Calculated properties

We ran PBEsol on S substituting for Br in a sheet of LaBr2 (1 in 24) and found that its substitution energy is -0.10 eV.